intermetallic MoPt2Au2 in P-3m1, +2% strain along [1-100], no Poisson relaxation by MACE-MPA-0 (machine-learned potential) (remark: without LO-TO splitting) -> highest zone-center phonon frequency 153 cm⁻¹